DFT results

r2SCAN gives the point defect S(i) in molybdenum disilicide in I4/mmm (most stable site, S next to 3 Si and 3 Mo, host Si displaced off the lattice sites) a S LVM energy (lowest of 3 modes, fixed host) of 41 meV, a S vibrational energy ħω (middle of three modes, frozen host lattice) of 47 meV and a highest vibrational mode energy ħω of S (host atoms fixed) of 60 meV.